crystal, symmetry, system, theory, remark, result, experimental value
hexagonal WMoS2Se2, P-6m2, -, LDA, -, hole mass (harmonic mean over directions) 0.754 m_e, -
tetragonal Pb2HfTiO6, I4mm, at 7.5 GPa, r2SCAN, -, hole mass (harmonic mean over directions) 0.496 m_e, -
moissanite-6H (SiC), -, +3.6% shear strain between [11-20] and [0001], GFN1-xTB (tight binding), -, hole mass (harmonic mean over directions) 0.951 m_e; energy relative to the unstrained cell 5.311 meV/atom; shear stress 4.185 GPa, "unstrained SiC (6H, P63mc): hole mass 1 m_e"
trigonal ScGe2SbSe5, P3m1, -, LDA, -, hole mass (harmonic mean over directions) 0.687 m_e, -
monoclinic BaSnP2O8, C2/m, "+2.4% uniaxial strain along [001], other dimensions held", PBEsol, doubtful, hole mass (harmonic mean over directions) 2.293 m_e, -
Ag4AlGa3O8, P-3m1, -, PBE, doubtful, hole mass (harmonic mean over directions) 2.105 m_e, -
monoclinic NaAg4Br5, C2/m, +2.4% biaxial strain in the (001) plane, PBE, doubtful, hole mass (harmonic mean over directions) 0.752 m_e, -
Ga7Te10, R32, at 8 GPa, PBEsol, -, hole mass (harmonic mean over directions) 0.843 m_e, -